{"compound": "CaTeMoO6", "space_group": "P-421m", "method": "rev-vdW-DF2", "V/N [Å³ per atom]": 14.3}
{"compound": "Y2Sc3GaN6", "space_group": "C2/m", "method": "GGA-PBEsol", "V/N [Å³ per atom]": 12.0}